Computed values

- C6H4ClNO2 (space group No. 1), P = 2 GPa: rVV10 calculated band gap 2.9 eV
- GaFe4Hf5 (space group No. 123): HSE06 net moment 0.1 μB per atom
- Al3Cu2Co (space group No. 164): MACE-MPA-0 (machine-learned potential) elastic constant C44 48.52 GPa, Poisson's ratio (Hill average) 0.344, longitudinal speed of sound in a polycrystal 6.148 km/s, transverse speed of sound in a polycrystal 2.998 km/s, elastic Debye temperature 431.9 K
- Zr6CN5 (space group No. 12), +2% uniaxial deformation along [010], cell otherwise fixed: r²SCAN mean distance to the nearest neighbour 2.296 Å, shortest distance from Zr to its first shell of neighbours 2.273 Å, longest distance from Zr to its first shell of neighbours 2.363 Å
- TiSHCl (space group R3m): LDA mean electron mass 1.19 electron masses
- Cu5V (space group No. 65), using the VIr5 cell parameters: GGA-PBEsol mean distance to the nearest neighbour 2.674 Å, mean distance from the Cu site to its 12 nearest neighbours 2.690 Å
- NiCo6Ru (space group No. 123): PBEsol+SOC density of states within about 0.2 eV of the Fermi level 1.535 states/eV per atom, largest spin moment on one atom 1.653 μB, largest orbital moment on one atom, in size 0.076 μB
- LaCoAs (space group I41md): r²SCAN (remark: doubtful: a missing or small moment may come from starting with too little spin, or none) elastic constant C33 171.9 GPa, elastic constant C44 35.94 GPa
- Ag2SnPbTe4 (space group Fmm2), on the lattice of Ag2SnGeTe4: HSE06 (remark: doubtful) calculated band gap 0.7 eV
- MgHg2S3 (space group Cm), Imm2 order: GGA-PBEsol volume 24 Å³ per atom
- MnHgBr6 (space group No. 12): r2SCAN+rVV10 net moment 0.4 μB per atom
- SnSr2I6 (space group No. 166), P = 2 GPa: HSE06+D3 change in volume -12.68 %
- Ta2Sr3NaO9 (space group No. 164): HSE06 density of states within about 0.4 eV of the Fermi level 0.427 states/eV per atom
- wurtzite zinc monosulfide (space group No. 186): RPA@r2SCAN (remark: doubtful: it includes the strain energy of another functional's geometry) energy of formation -1.1 eV per atom [experiment: ZnS (phase not stated): formation enthalpy -206 kJ/mol, or -1.068 eV/atom (298 K)]
- MoZrTiSe6 (space group Cm): PBEsol+DMFT largest lasting moment of a d shell in the paramagnet 0.652 μB, largest instantaneous moment of a d shell 1.926 μB, mass enhancement of the quasiparticles 1.357
- Ta3HgN (space group Cmcm), on the lattice of Ta3ZnN: HSE06 calculated band gap 0.0 eV
- V3Co7 (space group C2/m), -1% biaxial strain in the (100) plane: r²SCAN lattice constant a 12.83 Å, lattice constant b 3.462 Å, lattice constant c 4.892 Å, density 8.856 g/cm³, mean distance to the nearest neighbour 2.410 Å, shortest distance from V to its first shell of neighbours 2.395 Å
- Pt5Mn (space group P4/mmm): r²SCAN (remark: not the ground state) energy of formation -0.3 eV per atom
- MoTa3N2 (space group No. 164), P-3m1-type order, 25% pairs of dissimilar atoms: vdW-DF-cx density of states within about 0.4 eV of the Fermi level 0.534 states/eV per atom
- C4H6 (space group C2/m), -0.75% biaxial strain in the (001) plane: r2SCAN+D3(BJ) density 1.043 g/cm³, mean distance to the nearest neighbour 1.115 Å, shortest distance from H to its first shell of neighbours 1.092 Å, longest distance from H to its first shell of neighbours 1.093 Å
- SbIn3O6 (space group No. 11): GGA-PBEsol (remark: doubtful: it relaxed to a cell whose proportions differ from the given one's by over 8%) calculated smallest direct gap 1.053 eV
- NiCoGeSi3 (space group No. 160): r2SCAN-L volume 13 Å³ per atom
- Ga7NAs6 (space group No. 160): r²SCAN volume 21 Å³ per atom
- ordered Cs0.5K0.5ZnSb0.75P0.25 (space group No. 8), uniaxial strain ε = +1.6% along [001]: SevenNet-0+D3(BJ) (machine-learned potential) energy relative to the unstrained cell 1.006 meV/atom, uniaxial stress, positive in tension 0.668 GPa
- V2TeSe6 (space group No. 162), using the Sn2TeSe6 cell parameters: rev-vdW-DF2 density of states within about 0.2 eV of the Fermi level 1.105 states/eV per atom, spin polarisation near the Fermi level 89.55 %, largest spin moment on one atom 1.375 μB
- Al3Np (space group No. 221), uniaxial strain ε = +3% along [110]: SevenNet-0 (machine-learned potential) (remark: not the ground state; without LO-TO splitting) top optical phonon 223 cm⁻¹
- AuAgBaSiTe3Se (space group No. 1): HSE06 volume 32 Å³ per atom
- BiIn2Ni3 (space group No. 191), P6/mmm-type order, 67% pairs of dissimilar atoms: r²SCAN volume 18 Å³ per atom
- Ba2CaNbO6 (space group C2/m): TM calculated band gap 0.0 eV
- Sc2S2Te (space group Immm): r²SCAN calculated smallest direct gap 1.577 eV
- Sc6CSb (space group No. 148), using the Ti6CSb cell parameters: r²SCAN mean distance to the nearest neighbour 2.211 Å, mean distance from the Sc site to its first shell of neighbours 2.113 Å
- MgGeSbAs (space group P1): MACE-MPA-0 (machine-learned potential) volume 29 Å³ per atom